Simulation summary

According to r2SCAN meta-GGA, zinc-blende BeS (space group F-43m) has an optical dielectric constant calculated with r2SCAN of 4.94.

According to Boltzmann equation in the hybrid HSE06, RaGe₄O₉ (space group P321) has a proportion of lattice thermal conductivity due to interband phonon tunnelling at 300 K (Boltzmann transport, HSE06) of 14.49 % and a mean phonon Γ/ω (HSE06, 300 K) of 1.3 %.